DFT results

Within r2SCAN+rVV10 with HSE06 band edges, ZrO2 (100) (P4_2/nmc) with a FePt (100) (P4/mmm) overlayer (remark: this method failed a lab check: a barrier's change between two metals on one substrate) is found to have a Schottky barrier height for electrons of 1.19 eV and a Schottky barrier height for holes of 4.50 eV.
Ir(001) on InTaO4(010) (wolframite structure) was studied in r2SCAN+rVV10 with HSE06 band edges, where its Schottky barrier height for electrons equals 2.00 eV.